Computed values

reaction Ti(N(CH3)2)2Cl2* → Ti(N(CH3)2)Cl2* + N(CH3)2* on Al-terminated Al3Ti(110) precovered with 5.0 C2H5 per nm², supercell area of 1.4 nm² by harmonic transition-state theory on RPBE//rev-vdW-DF2 (remark: the barrier may be too high, as the path starts above the reactants' lowest state; the saddle has no imaginary mode on a rigid slab; the program warned about an electronic state; the layer rearranges into a higher form than its reference, and a lower one may exist; may be too fast, as any rise to the separated fragments isn't counted) -> log10 of the unblocked reaction probability per gas-surface encounter at 300 °C (no blocking by the layer) -45.9
α-Al2O3 (R-3c), F-C pair (F_O–C_O), lowest formation energy configuration for each q by DD-r²SCAN (remark: not checked against measurements) -> Ω_rel at q = 0 7.5 Å^3
reaction Ti(N(CH3)2)4* → Ti(CH3NCH2)(N(CH3)2)3* + H* on Si/Ti-terminated C54-TiSi2(131) (axes a < b < c) by r²SCAN+rVV10//rev-vdW-DF2 (remark: the same calculation in rev-vdW-DF2 missed its lab check) -> activation barrier relative to the adsorbed reactant 1.00 eV, apparent activation energy relative to the gas-phase reactant -2.09 eV
non-polar orthorhombic (Pbcn) HfO2 with Y on 6.25% of the cation sites and Ta on 6.25% of the cation sites, clamped to the polar phase's (001) plane at 0% biaxial strain, in its own lowest orientation, one quasi-random Hf28Y2Ta2O64 cell by r²SCAN+rVV10 -> effective coordination number (ECN) of Y 5.9, mean bond length of yttrium atoms 2.235 Å, effective coordination number (ECN) of Hf 5.8, mean bond length of hafnium atoms 2.090 Å, effective coordination number (ECN) of Ta 5.7, mean bond length of tantalum atoms 1.995 Å
a Si vacancy near the interface of SiO2 on 4H-SiC(11-20), 0.7 Å into the 4H-SiC from interface 1, at a site bonded to 3 C + 1 O, Fermi level at the VBM of 4H-SiC, against Si by HSE (remark: one site in one model; not converged with the cell's size; not checked against measurements) -> formation energy of the defect with charge q = -4 19.03 eV
cubic Rh (Fm-3m), brittle cleavage along a (111) sheet of Cr solutes occupying Rh lattice sites, chromium sheet concentration 4.0/nm², equivalent to 1 in every 4 primitive planar cells, neutral supercell, split at an interlayer distance of 2.19 Å by r²SCAN (remark: not checked against measurements; r2SCAN probably overstates the clean faces' magnetism) -> relaxed W_sep (total for the two surfaces) 4.59 J/m2
HfS2 (P-3m1), 1T polytype, in tension along [2-1-10], other stresses relaxed by r²SCAN+rVV10 -> gap between the layers (at 0% tensile strain) 3.000 Å, gap between the layers (at 1% tensile strain) 3.001 Å, gap between the layers (at 2.5% tensile strain) 3.004 Å, gap between the layers (at 5% tensile strain) 3.007 Å, gap between the layers (at 7.5% tensile strain) 3.005 Å, gap between the layers (at 10% tensile strain) 2.995 Å
cubic diamond (C), vacancy-N pair (V_C–N_C), μ_tot(q = -1) = 2 μB, μ_tot(q = -2) = 1 μB by DD-r²SCAN (remark: such barriers missed their lab check, and real ones can be far lower) -> Marcus barrier for electron capture in charge state -1 0.36 eV
unsupported 6-cation-layer HfO2 (-111) slab cleaved from the monoclinic P21/c phase, clean film with 2 Nd on the Hf sublattice and 1 O vacancy per cell (A = 44 Å²), Nd in the second-outermost cation layer by LDA on r²SCAN+rVV10 geometries (remark: not checked against measurements; includes a move of the O vacancy to the surface) -> E_sol(Nd), hexagonal Nd2O3 consumed, monoclinic HfO2 released 0.306 eV per Nd, vacuum-level offset of the doped film minus that of the undoped film (dopant-side face relative to the opposite face) -0.12 eV
amorphous In-Zn oxide (In:Zn = 1:5), O atom (of a hydroxyl; neighbours Zn at 1.98 Å (which has 4 O), Zn at 2.01 Å (5 O), Zn at 2.14 Å (5 O); H at 0.968 Å; 0.97 Å from the defect) at interstitial H (charge -1; as a hydroxyl; nearest metals Zn at 2.2 Å, Zn at 2.3 Å, Zn at 2.4 Å, Zn at 2.4 Å and Zn at 2.5 Å) by LAK on r²SCAN geometries (remark: such values missed their lab check; a learned potential made the glass; metals trap two of the electrons, and in HSE06 such forms are almost never as stable as charge +1; includes a lasting rearrangement of the glass) -> C_Q(¹⁷O) -6.48 MHz, η (EFG) 0.04
amorphous HfO2 on amorphous InGa3Zn2O8, O vacancy with added 2 F (charge 0; 0.3 Å into the amorphous HfO2 from the interface; nearest its centre are F at 0.9 Å, F at 1.6 Å and In at 2.3 Å) in a stack by PBEsol on HSE06 geometries (remark: atoms' shifts narrowly missed their lab check; one small model of the interface) -> change in initial-state Hf 4f binding energy caused by the defect at one atom 3.3 Å from its centre -0.20 eV, change in initial-state Hf 4f binding energy caused by the defect at one atom 3.5 Å from its centre 0.09 eV, change in initial-state O 1s binding energy caused by the defect at one atom 3.8 Å from its centre 0.08 eV, initial-state O 1s core-level shift (CLS) in binding energy due to the defect for a single atom at 3.9 Å from its centre (lower in value of 2 inequivalent sites there) -0.54 eV, defect-induced chemical shift of the oxygen 1s binding energy (initial state, one atom, higher-valued of 2 environments at 3.9 Å from the defect centre) 0.06 eV, change in initial-state O 1s binding energy caused by the defect at one atom 4.1 Å from its centre -0.06 eV
coherently strained Si0.5Ge0.5 on (001) silicon, Si atom (bonded to 3 Si at 2.35 to 2.48 Å; 2.1 Å from the defect's centre; 2.4 Å into the Si from the interface) at a Si vacancy (charge 0; 3.4 Å into the Si from the interface) in a stack by r²SCAN ΔSCF on HSE06 geometries (remark: atoms' shifts narrowly missed their lab check; one small model of the interface; the frozen core made Si's shifts 12% too large in test molecules; includes this model's interface dipole) -> Si 2p XPS chemical shift relative to the average binding energy inside defect-free Si0.5Ge0.5 -0.13 eV